1. AgCuLi₂O₄ (Pmm2, orthorhombic): r²SCAN (remark: doubtful: the cell and its end members may not have kept one structure) energy relative to the composition-weighted average of Cu₃AgO₄ and Li₃AgO₄ in their Pmmm forms -59.96 meV per atom